When Hf3Zr3NiSb2 (space group P-62m) is calculated with r2SCAN+rVV10, the heat of formation is -0.67 eV per atom. When C2H6ISb (space group Pbca) is calculated with r2SCAN+D3(BJ), the heat of formation is -0.20 eV per atom. We ran DFT-PBEsol on cesium tetrafluoromanganate(II) (Cs₂MnF₄) (space group I4/mmm) and found that its bulk modulus B0 is 35 GPa. We ran HSE06+D3(BJ) on C₈H₈BrNO₂ (space group P2₁) (+4.5% shear strain between [100] and [010]) (remark: doubtful) and found that its electron effective mass m* is 5.36 m0. When ordered Cs₁.₅K₀.₅AgSb (space group Pm) is calculated with TPSS, the calculated VBM–CBM gap is 1.21 eV. When B₂AsSb (space group R3m) is calculated with BEEF-vdW, the heat of formation is 0.26 eV per atom. When Zr₂Nb₂Ge₃ (space group C2/m) (+2.25% biaxial strain in the (001) plane) is calculated with SevenNet-0 (machine-learned potential), the volume is 18.8 Å3/atom. We ran MACE-MPA-0 (machine-learned potential) on Co₂Pt (space group P3̄m1) (+2% biaxial strain in the (0001) plane, other dimensions held) and found that its energy relative to the unstrained structure is 16.93 meV/atom and its avg. in-plane stress (+ = tension) is 9.861 GPa.